Computed values

Calculations on a sheet of Ge2SeTe [P21/m] (2 layers) with LDA yield a cleaving energy of 0.55 J/m^2.